Computed values

Q: What does ωB97M-V//ωB97X-D3(BJ) give for gaseous BMe2(NCMe) (name: (acetonitrile)dimethylboron) (remark: not checked against measurements)?
A: The electron affinity (adiabatic) is 0.83 eV.

Task: estimate the DD-PBE0 on HSE06 geometries result for Sb on Hf's site in HfZrO4 (Pc) (polar orthorhombic phase, Hf and Zr in alternate (001) planes, charge -2, spin 1/2, about C1 symmetry, nucleus: O with 2 Zr at 2.04 to 2.18 Å and 1 Sb at 2.09 Å, 4.76 Å from the atom with the most spin) (remark: this charge is never the stable one; a lower, rearranged state exists).
Answer: a_iso(¹⁷O) -14.4 MHz, b(¹⁷O) in A∥ = a + 2b -1.46 MHz, ¹⁷O quadrupolar coupling constant CQ -3.38 MHz and integrated spin magnetization in the atom's Voronoi volume 0.011 electrons

Task: estimate the transition-state theory on rev-vdW-DF2//r2SCAN+rVV10 result for the reaction N-[C2H6ClSi]* + MoO2Cl2 → N-MoOCl2(O[C2H6ClSi])* at a full inhibitor layer of dichlorodimethylsilane (bound by SiMe2Cl2 + H* → SiC2H6Cl* + HCl; 2.6 per nm²), less one molecule per cell, on amorphous Si3N4, surface groups: 4.3 NH2/nm² + 4.3 NH/nm² (10 Pa gas pressure, 1.16 nm² cell) (remark: not checked against measurements; its edge-sharing tetrahedra may be unusually reactive; one patch of a glass that a learned potential made; the slab has a lower form; with estimated vibrations).
Answer: log10 of the first-order rate constant for reaction of the adsorbed species, in s⁻¹, at 400 °C -5.8

Q: What does ωB97M-V/SMD//B3LYP-D4 give for the aqueous oxidation of the Si-H bond of Si(SiH3)2F-H (a cluster model of silicon) by H2O2 with HF (3 further explicit waters, etchant at 1 mol/L, its parts already together, one-step oxidation) (remark: this method missed its lab check; the change with temperature is unreliable)?
A: The Gibbs free energy of activation ΔG‡ at 80 °C for the greatest climb from the reactants or any previously reached minimum is 112.6 kJ/mol and the log10 of the Eyring rate constant per bond (s⁻¹) at 80 °C and 1 M preassociated etchant is -3.8.